Computed values

According to r2SCAN on r2SCAN+rVV10 geometries, one Ne atom in MgSiO3 with an amorphous structure (remark: not checked against measurements; a learned potential made the glass; in some cells counted from a lower form of the glass) has a 5-cell median of the bottleneck energy on the easiest permeation path through the glass, relative to the permeant in vacuum of 1.75 eV and a median diffusion barrier over 5 cells (highest point on the lowest-barrier path through the glass, relative to the lowest-energy site) of 1.54 eV.
At the PBE0-D3(BJ) on r2SCAN+rVV10 geometries level, one Kr atom in TiSi2O6 with an amorphous structure (at one cell's bottleneck, in a ring of 1 Ti, 7 Si and 8 O atoms, centred 1.77 Å from the nearest atom of the undisturbed glass, closest contact Kr to O 2.76 Å) (remark: not checked against measurements; a learned potential made the glass) shows an overall permeation barrier along the optimal minimum-energy path (MEP) through the glass, referenced to the isolated gas species of 1.84 eV and a diffusion activation energy ED (maximum along the most favourable pathway through the glass, measured from the most stable site) of 2.03 eV.
According to PBE0-D3(BJ) on r2SCAN+rVV10 geometries, one N2 molecule in amorphous GeS2 (remark: not checked against measurements; a learned potential made the glass; in some cells the top is approximate, as no saddle converged, or one of the path's saddles is unconfirmed, so the barrier may be too low, or the energy may include a settling of the glass) has a 5-cell median of the bottleneck energy on the easiest permeation path through the glass, relative to the permeant in vacuum of 0.39 eV and a median diffusion barrier over 5 cells (highest point on the lowest-barrier path through the glass, relative to the lowest-energy site) of 0.68 eV.
At the PBE0-D3(BJ) on r2SCAN+rVV10 geometries level, one Ar atom in amorphous InGaZnO4 (at one cell's bottleneck, in a ring of 3 Ga, 1 In, 1 Zn and 5 O atoms, centred 1.09 Å from the nearest atom of the undisturbed glass, closest contact Ar to O 2.53 Å) (remark: not checked against measurements; a learned potential made the glass; bonds of the glass change; a lower path may be missing; the top is approximate, as no saddle converged) shows an overall permeation barrier along the optimal minimum-energy path (MEP) through the glass, referenced to the isolated gas species of 4.22 eV and a diffusion activation energy ED (maximum along the most favourable pathway through the glass, measured from the most stable site) of 2.79 eV.
According to rev-vdW-DF2 on r2SCAN+rVV10 geometries, one NH3 molecule in boron-doped amorphous silica (4 B per 15 Si, Si30B8O72 supercell) (remark: not checked against measurements; the glass is a bond-switching model; in some cells a lower path may be missing) has a 5-cell median of the bottleneck energy on the easiest permeation path through the glass, relative to the permeant in vacuum of 0.64 eV and a median diffusion barrier over 5 cells (highest point on the lowest-barrier path through the glass, relative to the lowest-energy site) of 1.67 eV.
According to PBE0-D3(BJ) on r2SCAN+rVV10 geometries, one N2 molecule in Nb2O5 with an amorphous structure (at one cell's bottleneck, in a ring of 7 Nb and 7 O atoms, centred 1.93 Å from the nearest atom of the undisturbed glass, closest contact N to O 2.31 Å) (remark: not checked against measurements; a learned potential made the glass; bonds of the glass change) has an overall permeation barrier along the optimal minimum-energy path (MEP) through the glass, referenced to the isolated gas species of 2.02 eV and a diffusion activation energy ED (maximum along the most favourable pathway through the glass, measured from the most stable site) of 2.22 eV.
At the r2SCAN+rVV10 level, one H2O molecule in Y2Si2O7 with an amorphous structure (remark: not checked against measurements; a learned potential made the glass; for the intact gas, which may also react with the glass; in some cells the gas reacts beyond the saddle, or a lower path may be missing, or what the saddle joins is unconfirmed, or the barrier is only a lower bound for its path, or one of the path's saddles is unconfirmed, so the barrier may be too low, or the top is approximate, as no saddle converged) shows a 5-cell median of the bottleneck energy on the easiest permeation path through the glass, relative to the permeant in vacuum of 1.22 eV, a median ZPE-corrected permeation barrier over 5 cells, from the free gas to the highest point of the easiest path through the amorphous network of 1.34 eV, a median diffusion barrier over 5 cells (highest point on the lowest-barrier path through the glass, relative to the lowest-energy site) of 2.33 eV and an E_top − E_site for diffusion, ZPE included (highest point of the easiest path through the glass above the lowest-energy site, 5-cell median) of 2.34 eV.
At the PBE0-D3(BJ) on r2SCAN+rVV10 geometries level, one N2 molecule in amorphous GeO2 (at one cell's bottleneck, in a ring of 7 Ge and 7 O atoms, centred 2.38 Å from the nearest atom of the undisturbed glass, closest contact N to O 2.70 Å) (remark: not checked against measurements; a learned potential made the glass) shows an overall permeation barrier along the optimal minimum-energy path (MEP) through the glass, referenced to the isolated gas species of 0.54 eV and a diffusion activation energy ED (maximum along the most favourable pathway through the glass, measured from the most stable site) of 0.80 eV.
According to PBE0-D3(BJ) on r2SCAN+rVV10 geometries, one N2 molecule in CaMgSi2O6 with an amorphous structure (at one cell's bottleneck, in a ring of 1 Ca, 1 Mg, 3 Si and 5 O atoms, centred 1.49 Å from the nearest atom of the undisturbed glass, closest contact N to O 2.34 Å) (remark: not checked against measurements; a learned potential made the glass; bonds of the glass change; a lower path may be missing) has an overall permeation barrier along the optimal minimum-energy path (MEP) through the glass, referenced to the isolated gas species of 3.52 eV and a diffusion activation energy ED (maximum along the most favourable pathway through the glass, measured from the most stable site) of 2.78 eV.
At the PBE0-D3(BJ) on r2SCAN+rVV10 geometries level, one H2O molecule in amorphous La2Si2O7 (at one cell's bottleneck, centred 1.57 Å from the nearest atom of the undisturbed glass, closest contact H to O 1.39 Å) (remark: not checked against measurements; a learned potential made the glass; bonds of the glass change; for the intact gas, which may also react with the glass; what the saddle joins is unconfirmed; the barrier is only a lower bound for its path; a lower path may be missing) shows an overall permeation barrier along the optimal minimum-energy path (MEP) through the glass, referenced to the isolated gas species of 0.61 eV and a diffusion activation energy ED (maximum along the most favourable pathway through the glass, measured from the most stable site) of 1.69 eV.
According to rev-vdW-DF2 on r2SCAN+rVV10 geometries, one HCl molecule in GeSe2 with an amorphous structure (at one cell's bottleneck, centred 1.99 Å from the nearest atom of the undisturbed glass, closest contact H to Se 2.02 Å) (remark: not checked against measurements; a learned potential made the glass; a lower path may be missing) has an overall permeation barrier along the optimal minimum-energy path (MEP) through the glass, referenced to the isolated gas species of 0.51 eV and a diffusion activation energy ED (maximum along the most favourable pathway through the glass, measured from the most stable site) of 0.92 eV.
At the r2SCAN+rVV10 level, one N2 molecule in Sc2O3 with an amorphous structure (at one cell's bottleneck, in a ring of 4 Sc and 4 O atoms, centred 1.6 Å from the nearest atom of the undisturbed glass, closest contact N to O 2.10 Å) (remark: not checked against measurements; a learned potential made the glass; bonds of the glass change; for the intact gas, which may also react with the glass; a lower path may be missing) shows an overall permeation barrier along the optimal minimum-energy path (MEP) through the glass, referenced to the isolated gas species of 5.45 eV, a diffusion activation energy ED (maximum along the most favourable pathway through the glass, measured from the most stable site) of 3.33 eV and a change in the permeation barrier due to zero-point motion of 0.08 eV.